monoclinic CaGa$_2$O$_4$ / derived from the study of a defect (r2SCAN, against HSE06's band edges), and from the study of self-trapping (r2SCAN, with the carrier's self-interaction removed) / reaction energy for replacement of a hole by a proton -1.02 eV
monoclinic Cd8 Sb2 Te5 (space group C2/c) / r2SCAN+rVV10 / calculated E$_g$ (direct) 0.69 eV
orthorhombic Ca9 K2 Ni6 P24 Ru18 (space group C222) / r2SCAN / ΔH$_f$ -0.9 eV atom⁻¹
rhombohedral La1 Mg1 P1 S6 Si1 (space group R3) / r2SCAN / r2SCAN electronic dielectric constant 4.75
orthorhombic Ba1 Cu1 Si1 (space group Pnma) / r2SCAN / ΔH$_f$ -0.3 eV atom⁻¹
kotoite-type Co$_3$(BO$_3$)$_2$ / r2SCAN / ΔH$_f$ -1.8 eV atom⁻¹
hexagonal Nb1 Rb1 Se2 (space group P6$_3$/mmc) / HSE06 / calculated E$_g$ (direct) 1.37 eV / calculated band gap with SOC 1.18 eV
triclinic B16 Be1 Cu15 P1 Se31 (space group P1) / r2SCANh / ΔH$_f$ -0.2 eV atom⁻¹
Cs2Au3Se4 (space group Fmmm) / PBEsol / calculated bandgap energy 0.0 eV
cubic Ir1 Mg1 Os1 V1 (space group F-43m), compare: mixture / LDA / calculated Kohn–Sham gap in the local-density approximation (LDA) 0.00 eV
monoclinic As4 Ba11 Se5 (space group Cc) / r2SCAN / atomic volume 36 Å³ per atom
orthorhombic Ru1 Sn2 Sr1 (space group Cmcm), (010) facet / r2SCAN / γ$_{surf}$ 0.7 J m⁻²